DFT (PBEsol) predicts that defect chalcopyrite CdGa₂Se₄ has an average electronic part of the relative permittivity of 7.788 and a n_avg (long-wavelength limit, mean over directions) of 2.791. Experiment gives CdGa2Se4 (I-4) an electronic permittivity of 6.2 (along c).

r2SCAN meta-GGA predicts that Cu3Ti-type Cu₃Sn has an electronic DOS in a window of about ±0.4 eV centered on the Fermi energy of 0.254 states/eV per atom.